Computed values

crystal, method, theoretical direct band gap [eV], theoretical E_g (with SOC) [eV]
inverse perovskite Ca3PbO, r2SCAN+rVV10, 0.16, 0.00